Simulation summary

formula  space group  case  functional  result
In$_{7}$P$_{2}$As$_{3}$Sb$_{2}$  R3m  uniaxial strain ∥ [1-100]: -0.75%  r²SCAN  strain energy E$_{s}$ 0.259 meV per atom; applied uniaxial stress (σ > 0 for tension) -0.459 GPa
Ca$_{4}$AsSbO  I4mm  (100)-plane biaxial strain: -0.8%  LDA  strain energy E$_{s}$ 1.142 meV per atom; average in-plane stress (tensile positive) -1.037 GPa
TaPt$_{5}$  C2/m  (001)-plane biaxial strain: -3%  MACE-MPA-0 (machine-learned potential)  strain energy E$_{s}$ 32.91 meV per atom; average in-plane stress (tensile positive) -11.17 GPa
TiNiGe  Pnma  (001)-plane biaxial strain: +0.75%  HISS  strain energy E$_{s}$ 1.297 meV per atom; average in-plane stress (tensile positive) 2.231 GPa
cubic AlP  -  (111)-plane biaxial strain: +3%  GFN1-xTB (tight binding)  strain energy E$_{s}$ 16.48 meV per atom; average in-plane stress (tensile positive) 3.957 GPa
ordered Sn$_{0.6}$Si$_{0.3}$Ge$_{0.1}$  R3m  uniaxial strain ∥ [11-20]: -0.5%  HSE06  strain energy E$_{s}$ 0.259 meV per atom; applied uniaxial stress (σ > 0 for tension) -0.555 GPa
Li$_{3}$ClI$_{2}$  Imm2  +1.5% biaxial strain parallel to (001), zero out-of-plane strain  PBEsol  strain energy E$_{s}$ 1.511 meV per atom; average in-plane stress (tensile positive) 0.570 GPa
4H-ZnS  -  uniaxial strain ∥ [0001]: +1.6%  WC  strain energy E$_{s}$ 1.907 meV per atom; applied uniaxial stress (σ > 0 for tension) 1.875 GPa